Simulation summary

helium–platinum neutral-atom pair in isolation, lowest-lying state found, measured from the free-atom dissociation limit | scalar-relativistic PBE0 (remark: not checked against measurements) | E_int at R = 0.1 Å: 9525.5 eV | E_int at R = 0.125 Å: 6492.1 eV | E_int at R = 0.15 Å: 4620.6 eV | E_int at R = 0.2 Å: 2554.4 eV | E_int at R = 0.25 Å: 1558.1 eV | E_int at R = 0.3 Å: 1022.8 eV
rhodium–lead neutral-atom pair in isolation, lowest-lying state found, measured from the free-atom dissociation limit | scalar-relativistic CCSD(T) (remark: not checked against measurements; lacks spin-orbit coupling, which matters here) | E_int at R = 1.8 Å: 6.160 eV | E_int at R = 2 Å: 0.086 eV | E_int at R = 2.2 Å: -2.190 eV
an isolated pair of neutral Mg and Kr atoms, lowest electronic state found, relative to the separate atoms | scalar-relativistic ωB97M-V (remark: not checked against measurements) | E_int at R = 0.2 Å: 8261.1 eV | E_int at R = 0.25 Å: 5181.5 eV | E_int at R = 0.3 Å: 3389.4 eV | E_int at R = 0.35 Å: 2306.8 eV | E_int at R = 0.4 Å: 1634.3 eV | E_int at R = 0.45 Å: 1201.2 eV
tin–iodine neutral-atom pair in isolation, lowest-lying state found, measured from the free-atom dissociation limit | scalar-relativistic LDA (remark: not checked against measurements) | E_int at R = 0.35 Å: 9599.5 eV | E_int at R = 0.4 Å: 6716.9 eV | E_int at R = 0.45 Å: 4864.9 eV | E_int at R = 0.5 Å: 3599.8 eV | E_int at R = 0.6 Å: 2029.7 eV | E_int at R = 0.7 Å: 1192.2 eV